According to PBEsol, a large island, one atomic layer thick, on the (100) facet of Ir (space group No. 225) (unreconstructed, Wulff construction at 0 K using steps along [010] and [011]) (remark: the same calculation in r2SCAN+rVV10 missed its lab check; not converged with the slab's thickness or the k-mesh) has an island aspect ratio (maximum width/minimum width) of 1.41, a fraction of the island perimeter made up of steps along [010] of 0.0 % and a fraction of the island perimeter made up of steps along [011] of 100 %.